Calculated properties

According to PBE+U, NaAg₂NiF₆ (P1) has an average volume per atom of 14.3 A^3/atom.
According to DFT-PBEsol, GaAl2F9 (P4/mmm) (remark: doubtful) has an average volume per atom of 12.3 A^3/atom.
According to DFT-PBE, HgMg₃S₄ (P3m1) has an average volume per atom of 24.0 A^3/atom.
According to MACE-MPA-0 (machine-learned potential), GeSi5C6 (P3m1) has an average volume per atom of 10.8 A^3/atom.
At the PET-MAD-S 1.6 (machine-learned potential) level, Au3Pb (Pmmn) shows an average volume per atom of 21.6 A^3/atom.
According to DFT-PBE, PtNi3GeSi3 (Pm) (at 3 GPa) has an average volume per atom of 13.2 A^3/atom.
According to PET-MAD-S 1.6 (machine-learned potential), TiNbAlC (P-3m1) (ordered P-3m1 structure with 17% unlike-atom pairs) has an average volume per atom of 14.2 A^3/atom.
According to DFT-r2SCAN, Ti3AlC2 (P63/mmc) has an average volume per atom of 12.7 A^3/atom.
At the DFT-r2SCAN level, TaGe (F-43m) shows an average volume per atom of 24.6 A^3/atom.
At the DFT-PBE level, HfZr₂TiO₈ (I-4) (+0.5% (110) biaxial strain) shows an average volume per atom of 11.3 A^3/atom.
At the DFT-PBE level, Ag₄CuNiSn₂ (Pmm2) shows an average volume per atom of 17.5 A^3/atom.
At the SevenNet-l3i5+D3(BJ) (machine-learned potential) level, SnPt₂S₆ (P-31m) (-2% (0001) biaxial strain) shows an average volume per atom of 19.4 A^3/atom.